Computed values

## hydroxylated α-cristobalite SiO2(101) (single silanols, 4.9 OH/nm²), band of the Si-O stretch of OH bonded to Si (mixed with the bend of OH bonded to Si; motion of the slab's own bonds; 8 modes per cell) at the reacting site after the step O-SiMe3* + AlCl3 → O-AlCl2* + SiMe3Cl (earlier: SiMe3(NMe2) binds at O-H and loses NMe2 as HNMe2), in-plane cell area of 1.6 nm²
rev-vdW-DF2 results
remark: the product may have lower forms
average length of the stretching bonds: 1.640 angstrom